DFT results

Ag1 La4 Mg3 (space group P4/mmm), neutral La_Mg center (14-fold site), 32-atom cell, chemical potentials of the pure elements by r²SCAN (remark: doubtful) => formation enthalpy 0.57 eV